DFT-PBEsol predicts that Mn2 W5 (C2/m) (with the lattice vectors of V2W5) has a density of states within about 0.2 eV of the Fermi energy of 0.976 states/eV per atom, a spin polarisation in the vicinity of the Fermi level of 47.06 % and a max. atomic spin moment m_s of 1.277 Bohr magnetons.